Simulation summary

crystal & case & method & remark & result \\
\hline
SiO₂ glass of ordinary density modelled by the bond-switching method & reaction Si-O + HBr → Si-Br + H-O of one molecule with one Si-O bond, for one 1.64 Å Si–O bond chosen for its low-energy transition state, attacked Si coordinated by 4 O, leaving O by 2 Si, Si–O–Si angle 113° & r2SCAN+rVV10 & this method missed its lab check on reaction energies; the glass is a bond-switching model & Gibbs energy of reaction Δ_rG (25 °C, all partial pressures 1 bar) 1.06 eV; Gibbs energy of reaction Δ_rG (400 °C, all partial pressures 1 bar) 1.61 eV; Gibbs energy of reaction Δ_rG (900 °C, all partial pressures 1 bar) 2.31 eV \\
bare Si0.5Ge0.5(100), with buckled dimers (p(2×2)) & C atom (bonded to H and 2 C; C-C 1.37 to 1.43 Å) of intact adsorbed Ru(EtCp)2, coverage 0.82 per nm² & r2SCAN on r2SCAN+rVV10 geometries & one random arrangement of the alloy; partly dissociated, with a bond stretched by over 18% & ground-state Bader charge of C -0.14 e \\